Compound; Symmetry; System; Functional; Remark; Result
Cu3IrNb4; P4/mmm, No. 123; -; MACE-MPA-0 (machine-learned potential); -; lowest Γ-point phonon frequency excluding acoustic modes (imaginary reported as negative) 75.02 1/cm
Au3Na4; Cmmm, No. 65; -; MACE-MPA-0 (machine-learned potential); -; lowest Γ-point phonon frequency excluding acoustic modes (imaginary reported as negative) 21.29 1/cm
CaSc2ZrO6; P21/c; -; MACE-MPA-0 (machine-learned potential); -; lowest Γ-point phonon frequency excluding acoustic modes (imaginary reported as negative) -88.48 1/cm
2H-S2W; P63/mmc, No. 194; -1.5% [11-20] uniaxial strain; GFN1-xTB (tight binding); doubtful: it relaxed to a cell whose proportions differ from the given one's by over 8%; lowest Γ-point phonon frequency excluding acoustic modes (imaginary reported as negative) 22.32 1/cm
O8TaTi3; P2/m, No. 10; -; MACE-MPA-0 (machine-learned potential); -; lowest Γ-point phonon frequency excluding acoustic modes (imaginary reported as negative) 60.29 1/cm
BrNTi2; P-6m2, No. 187; +2% biaxial (0001) strain at constant perpendicular cell length; PBEsol; -; lowest Γ-point phonon frequency excluding acoustic modes (imaginary reported as negative) 154.5 1/cm
In2NP; P3m1, No. 156; -; PBEsol; -; lowest Γ-point phonon frequency excluding acoustic modes (imaginary reported as negative) 57.64 1/cm
SnC7; P-43m; -; PET-OMAD-S+D3(BJ) (machine-learned potential); -; lowest Γ-point phonon frequency excluding acoustic modes (imaginary reported as negative) 312.3 1/cm
GeS; -; isolated sheet, under an in-plane biaxial strain of -0.5%; CHGNet 0.3.0 (machine-learned potential); -; lowest Γ-point phonon frequency excluding acoustic modes (imaginary reported as negative) 32.52 1/cm
fluorite-type F2Mg; -; -; r²SCAN; -; lowest Γ-point phonon frequency excluding acoustic modes (imaginary reported as negative) 270.6 1/cm
MgMn2Se3; Cmcm, No. 63; -; PET-OMat-S (machine-learned potential); -; lowest Γ-point phonon frequency excluding acoustic modes (imaginary reported as negative) 59.65 1/cm
MgO6Zn5; Cm, No. 8; -; MACE-MPA-0+D3(BJ) (machine-learned potential); -; lowest Γ-point phonon frequency excluding acoustic modes (imaginary reported as negative) 77.46 1/cm
NbO6Pb2Zr; P4/mmm, No. 123; -; SevenNet-l3i5 (machine-learned potential); -; lowest Γ-point phonon frequency excluding acoustic modes (imaginary reported as negative) -116.8 1/cm
CLi; Immm, No. 71; -2.25% isotropic strain within the (100) plane; PBE; -; "lowest Γ-point phonon frequency excluding acoustic modes (imaginary reported as negative) 278.2 1/cm; mean clamped-ion dielectric constant 3.376; long-wavelength index of refraction (isotropic average) 1.837"
CsI; Fm-3m; -1.5% biaxial strain in the (001) plane; MACE-MPA-0 (machine-learned potential); -; lowest Γ-point phonon frequency excluding acoustic modes (imaginary reported as negative) 58.85 1/cm
θ-NTa; P-6m2, No. 187; +0.8% [1-100] uniaxial strain; MACE-MPA-0 (machine-learned potential); -; lowest Γ-point phonon frequency excluding acoustic modes (imaginary reported as negative) 417.8 1/cm